DFT results

monoclinic HfO2 (P21/c), vacancy of Hf, charge -3, spin 1/2, about C1 symmetry by DFT-HSE06 (remark: this charge is never the stable one) -> spin population summed over all Hf atoms -0.02 electrons, spin population summed over all O atoms 1.02 electrons